First-principles data

compound	case	method	remark	shortest Cu–H bond [angstrom]	maximum bond distance r$_{max}$(Cu–H) [angstrom]	copper–oxygen bond length [angstrom]	interatomic distance of the Cu-C bond (substrate to adsorbate) [angstrom]
clean Cu$_{2}$O(111) surface	surface Cu atom (bonded to 2 H and O, and to C of the adsorbate; 0.7 Å below the adsorbate-free surface's top heavy atom) beside reacted AlEt3 (split into C4H10Al (on Cu and O) and C2H5O (with O from the slab, with no bond to the surface)), adsorption density 0.81 nm⁻²	r²SCAN+rVV10	another termination may be more stable; the surface is metastable, as it has a lower form; other products may be lower	1.79	1.93	1.86	2.22